Task: estimate the r2SCAN result for Y4AuGa12 in #229.
Answer: reflectance (450 nm) 67 %, reflectance (550 nm) 67 %, reflectance (633 nm) 67 % and reflectance (650 nm) 67 %

Task: estimate the r2SCAN result for Sr3ZnAl3 in C2/m.
Answer: reflectance (450 nm) 50 %, reflectance (550 nm) 53 %, reflectance (633 nm) 53 % and reflectance (650 nm) 52 %

Task: estimate the r2SCAN result for LaAu4Si2 in #65.
Answer: reflectance (450 nm) 51 %, reflectance (550 nm) 53 %, reflectance (633 nm) 52 % and reflectance (650 nm) 53 %

Q: What does r2SCAN give for Pt2Cu2Zn7 in #44?
A: The reflectance (450 nm) is 52 %, the reflectance (550 nm) is 57 %, the reflectance (633 nm) is 66 % and the reflectance (650 nm) is 67 %.